Task: estimate the harmonic transition-state theory on r2SCAN+rVV10//rev-vdW-DF2 result for the reaction Ni(iPr-amd)2* → Ni(iPr-amd)* + iPr-amd* on Al/Ni-terminated NiAl(110) (iPr-amd: N,N'-diisopropylacetamidinate) (remark: the same calculation in rev-vdW-DF2 missed its lab check on barriers; the barrier may be far too high, as the path may not begin at the reactant's lowest pose; only an estimate, as no saddle converged).
Answer: log10 of the forward rate constant in s⁻¹ (200 °C) 1.5, log10 of the forward rate constant in s⁻¹ (300 °C) 3.6, log10 of the forward rate constant in s⁻¹ (400 °C) 5.1, log10 of the backward rate constant in s⁻¹ (300 °C, per site at unit coverages) -9.1 and log10 of the reaction probability per collision from the gas (300 °C) 0.0

Q: What does HSE06 give for H on N's site in free-standing monolayer h-BN (remark: the conduction band edge is a weakly bound state; such values missed their lab check)?
A: The transition level below conduction band (+2/+1) is 6.17 eV, the transition level below conduction band (+1/0) is 5.51 eV and the transition level below conduction band (0/-1) is 0.17 eV.